- CuZnAlO3 (P3m1): HSE06+D3(BJ) computed minimum direct band gap 1.804 eV
- Hf2TiS4Se2 (No. 8), under biaxial strain of +1% in the (001) plane, other dimensions fixed: vdW-DF-C09 computed minimum direct band gap 0.406 eV
- LuScCu2O2Se2 (No. 99), uniaxial ε_[110] = -4.5%, ε_⊥ = 0: r2SCAN computed minimum direct band gap 1.918 eV
- BeAu2SiTe4 (No. 121): HSE06 (remark: doubtful) computed minimum direct band gap 0.299 eV